Calculated properties

The reaction C6H6N* + H2 → aniline + H* at a full inhibitor layer of aniline (bound by aniline → C6H6N* + H*; 1.4 per nm²) on dried a-SiO2 with strained, exposed Si sites and 1.4 free OH/nm² (1.45 nm² supercell, gas pressure 10 Pa) was studied in transition-state theory on HSE06-D3(BJ)//r²SCAN+rVV10 (remark: r2SCAN+rVV10 missed its lab check on layers' densities and losses; one patch of a glass that a learned potential made; the slab has a lower form), where its Arrhenius activation energy for product desorption into the gas phase at 250 °C equals 0.52 eV and its log10 k_des (k_des in s⁻¹) for the gaseous product at 250 °C equals 11.0.
MoCl5 adsorbed on a-Al2O3 with 7.2 F/nm² (1.11 nm² supercell, gas pressure 10 Pa) was studied in transition-state theory on r²SCAN+rVV10 (remark: not checked against measurements; includes a rearrangement of the surface; one patch of a glass that a learned potential made; the adsorbed molecule has a nearly broken bond; the slab has a lower form), where its log10(equilibrium coverage) of the molecularly adsorbed species at 250 °C, as a fraction of sites and with reactions neglected equals -0.1.
Within rev-vdW-DF2//r²SCAN+rVV10, tricarbonyl(trimethylenemethane)ruthenium adsorbed on a full inhibitor layer of octylphosphonic acid (bound by OctPO3H2 → PC8H18O3* + ½ H2; 5.0 per nm²), less one molecule per cell, on bare (100) face of TiN (supercell area of 1.78 nm²) (remark: not checked against measurements; its electronic state is in doubt) is found to have an energy of molecular adsorption, with negative values meaning bound of -0.44 eV.
Within transition-state theory on r²SCAN+rVV10, bis(N,N'-diisopropylacetamidinato)cobalt adsorbed on bare Ru(0001) surface (supercell area of 1.57 nm²) (remark: the adsorbed molecule has a nearly broken bond) is found to have an Arrhenius desorption activation energy of the intact molecule at 250 °C of 4.47 eV, a log10 of the desorption prefactor of the molecularly adsorbed species in s⁻¹ at 250 °C of 26.1, a log10 k_des (k_des in s⁻¹) for desorption of the intact molecule at 150 °C of -27.1, a log10 k_des (k_des in s⁻¹) for desorption of the intact molecule at 250 °C of -16.9, a log10 k_des (k_des in s⁻¹) for desorption of the intact molecule at 350 °C of -10.0 and a log10 k_des (k_des in s⁻¹) for desorption of the intact molecule at 450 °C of -5.1.
Within transition-state theory on rev-vdW-DF2//r²SCAN+rVV10, the reaction O-H* + MoO2Cl2 → O-MoO2Cl* + HCl at a full inhibitor layer of 3-hexyne (bound by hexyne + H* → C6H11*; 2.5 per nm²), less one molecule per cell, on non-crystalline HfO2 with 6.7 surface OH groups per square nanometer (1.19 nm² supercell, gas pressure 10 Pa) (remark: not checked against measurements; from a constrained structure, not a true saddle; one patch of a glass that a learned potential made; with estimated vibrations) is found to have a log10(k_−1/s⁻¹) for the reverse step at 400 °C of 11.3 and a log10 of the reactive sticking probability at 400 °C of -0.1.
The reaction Ru(EtCp)2 → Ru(EtCp)* + EtCp* (Ru(EtCp)2 = bis(ethylcyclopentadienyl)ruthenium) at a full inhibitor layer of 1,3-diisopropylimidazol-2-ylidene (bound by IiPr → IiPr*; 1.3 per nm²) on bare Cu(111) surface (supercell area of 1.48 nm²) was studied in r²SCAN+rVV10, where its Bader net atomic charge of the reacting Cu at the saddle point equals 0.09 e and its Bader net atomic charge of the reacting Ru at the saddle point equals 0.38 e.
Within transition-state theory on optB88-vdW//r²SCAN+rVV10, the reaction MoF6 → MoF4* + F* + F* at a full inhibitor layer of butanethiol (bound by BuSH → C4H9S* + ½ H2; 5.9 per nm²) on bare Mo(110) surface (1.54 nm² supercell, gas pressure 10 Pa) (remark: not checked against measurements; each molecule is taken to wait as the bound ion; from a constrained structure, not a true saddle; the inhibitors move aside, over an unknown barrier; the top may be a constrained point on the way into the layer; with estimated vibrations) is found to have a log10(k_−1/s⁻¹) for the reverse step at 400 °C of 1.9.
The reaction C3H7O* → C3H7* + O* at a full inhibitor layer of isopropanol (bound by iPrOH → C3H7O* + ½ H2; 4.0 per nm²) on bare W(110) surface (supercell area of 1.48 nm²) was studied in transition-state theory on rev-vdW-DF2//r²SCAN+rVV10 (remark: r2SCAN+rVV10 missed its lab check on layers' densities and losses; a higher saddle may lie on the way; an unconfirmed saddle; an upper limit; its electronic state is in doubt; the loss may only thin the layer; the product can fall back, so it assumes a further step that takes 1 s; the products may lie far above their lowest places; with estimated vibrations), where its log₁₀ of the net reaction rate per surface site (s⁻¹) at 150 °C, side reactions ignored equals 5.3, its log₁₀ of the net reaction rate per surface site (s⁻¹) at 250 °C, side reactions ignored equals 6.3, its log₁₀ of the net reaction rate per surface site (s⁻¹) at 350 °C, side reactions ignored equals 5.4 and its log₁₀ of the net reaction rate per surface site (s⁻¹) at 450 °C, side reactions ignored equals 4.7.
The reaction Ru(tmm)(CO)3 → Ru(tmm)(CO)2* + CO (Ru(tmm)(CO)3 = tricarbonyl(trimethylenemethane)ruthenium) at a full inhibitor layer of butylphosphonic acid (bound by BuPO3H2 + OH* → PC4H10O3* + H2O; 4.7 per nm²) on non-crystalline Ta2O5 with 4.7 surface OH groups per square nanometer (1.27 nm² supercell, gas pressure 10 Pa) was studied in transition-state theory on r²SCAN+rVV10 (remark: not checked against measurements; a structure isn't fully relaxed; from a constrained structure, not a true saddle; one patch of a glass that a learned potential made; other bonds change too; the final products' energy is unknown; the inhibitors move aside, over an unknown barrier; the slab has a lower form; with estimated vibrations), where its log₁₀ of the net reaction rate per surface site (s⁻¹) at 150 °C, side reactions ignored equals -111.2, its log₁₀ of the net reaction rate per surface site (s⁻¹) at 250 °C, side reactions ignored equals -90.1 and its log₁₀ of the net reaction rate per surface site (s⁻¹) at 350 °C, side reactions ignored equals -75.8.
Within rev-vdW-DF2//r²SCAN+rVV10, the reaction Hf(NMe2)4 → C8H23HfN4* + H* (by C-H scission, with the H going to the surface's N; Hf(NMe2)4 = tetrakis(dimethylamido)hafnium) on bare TaN(100) (cubic, distorted) (supercell area of 1.54 nm²) (remark: not checked against measurements; a structure isn't fully relaxed; its electronic state is in doubt; the ideal slab's distortion is peculiar to this cell) is found to have a reaction energy to the adsorbed products, relative to the separated reactants of -2.29 eV.